DFT results

At the r²SCAN level, Ca3Ru (space group R-3m) (remark: the magnetic order is undecided) shows a max. atomic moment of 0.08 μ_B, a magnetisation μ_0M of 0.02 T and an absolute value of the spin polarization at E_F of 8 %.
According to r2SCAN+U, IrMn2O6 (space group C2/m) has an atomic volume of 10.3 Å3/atom.
At the r²SCAN level, Cr3La (space group R-3m) shows a formation enthalpy of 0.07 eV atom⁻¹.
According to GGA-PBEsol, Al4LaSi3 (space group P-3) has an atomic volume of 20.6 Å3/atom.
According to r2SCAN+U, Ba2INi2O12Te (space group C2) has a max. atomic moment of 2.02 μ_B and a magnetisation μ_0M of 0.13 T.
According to r2SCAN+rVV10, AgGaMn2Te4 (space group C2) has a formation enthalpy of -0.36 eV atom⁻¹.
According to r²SCAN, the (211) face of CsCl-type iron monosilicide (no spin) has a surface formation energy of 2.32 J m⁻².
At the r²SCAN level, InN5Ti3 (space group P4/nmm) shows an atomic volume of 13.3 Å3/atom.
According to r²SCAN, CrNdS3 (space group Pnma) has a spin polarisation of the current along its most favourable direction of 0.00 %, a largest altermagnetic band splitting of 0.00 eV, an average AM spin splitting of 0.000 eV and an E(lowest non-altermagnetic order) − E(lowest altermagnetic order) of -3.5 meV per magnetic atom.
At the r²SCAN level, CaF2P2Pt3 (space group P6_3/mmc) shows a density ρ of 7.81 g/cm³, a ΔE vs. competing phases of 336 meV atom⁻¹, an E_coh per atom of 5.06 eV atom⁻¹ and a Fermi-level density of states of 0.29 per eV per atom.
At the GGA-PBEsol level, FePd2Se2 (space group Ibam) shows a shear modulus of 56 GPa and an E-modulus of 148 GPa.
At the derived from G0W0 from HSE06 level, Ruddlesden-Popper Ba2O4Zr shows a G₀W₀ quasiparticle gap opening relative to HSE06 of 0.99 eV.